First-principles data

DFT (r2SCAN) run on CaMn2P2 (P-3m1) finished: nearest neighbours (Mn–P) = 2.45 Å, nearest neighbours (Ca–P) = 2.96 Å
r²SCAN+rVV10 run on RbAm₂SbS₈ (#8) finished: nearest neighbours (S–S) = 2.03 Å, nearest neighbours (Sb–S) = 2.43 Å, nearest neighbours (Am–S) = 2.72 Å, nearest neighbours (Rb–S) = 3.25 Å
r²SCAN+rVV10 run on AgZn₂Cl₅ (#63) finished: nearest neighbours (Zn–Cl) = 2.19 Å, nearest neighbours (Ag–Cl) = 2.47 Å
DFT (r2SCAN) run on Na₂MgSi (#194) finished: nearest neighbours (Mg–Si) = 2.74 Å, nearest neighbours (Na–Na) = 3.14 Å